Calculated properties

Mg4PAsI2 in P2/m by PET-MAD-S 1.6+D3(BJ) (machine-learned potential) → formation enthalpy -1.0 eV per atom
YAlIn2N4 in P-42m by DFT-r2SCAN → formation enthalpy -0.8 eV per atom
In3B2As5 in R3m by SCAN (remark: doubtful: it includes the strain energy of another functional's geometry) → formation enthalpy 0.1 eV per atom
Zn4PbSeTe4 in R3m by DFT (LDA) → formation enthalpy -0.2 eV per atom
Zn3Se2Te in Pmm2 by rVV10 (remark: doubtful: it includes the strain energy of another functional's geometry) → formation enthalpy -0.6 eV per atom
Pt3TeSe5 in P3m1 by BEEF-vdW → formation enthalpy -0.3 eV per atom
Sn3S5Se in P3m1 by DFT (LDA) (remark: doubtful: it includes the strain energy of another functional's geometry) → formation enthalpy -0.2 eV per atom
Cs2ThAu2Se4 in C2/m by PET-MAD-S 1.6 (machine-learned potential) → formation enthalpy -1.3 eV per atom
W2SiGe in P2/m by DFT-HSE06 → formation enthalpy 0.4 eV per atom
ZnGa2GeN4 in I-4 by DFT (LDA) → formation enthalpy -0.7 eV per atom
PdNa2ClBr3 in Amm2 by BLYP → formation enthalpy -1.3 eV per atom
HfFr2F6 in P-3m1 by DFT-PBEsol → formation enthalpy -3.4 eV per atom
Pb4Sn2SiO8 in I-4m2 by DFT-r2SCAN → formation enthalpy -1.6 eV per atom
In2CuZr in P4/mmm by LAK (remark: doubtful: it includes the strain energy of another functional's geometry) → formation enthalpy -0.2 eV per atom
Ta2AgAl in I4/mmm by DFT-r2SCAN → formation enthalpy 0.0 eV per atom
ZrSn2C3 in Imm2 by DFT-PBEsol → formation enthalpy 0.5 eV per atom